r2SCAN+U run on CoMnB₂O₅ in P1̄ finished: formation energy from the elements = -2.25 eV/atom